Formula  Symmetry  System  Theory  Remark  Result
Ag₅InSbSn  Pmm2  neutral Sb-on-In antisite (SbIn), 32-atom host supercell  LDA  -  density of states N(E) averaged over approximately EF ± 0.4 eV 0.333 states/eV per atom
silver(II) oxide  P4₂/mmc  neutral C interstitial (Cᵢ), O-rich case, periodic cell with 32 atoms  r2SCAN  doubtful: it includes the strain energy of another functional's geometry  formation energy -0.4 eV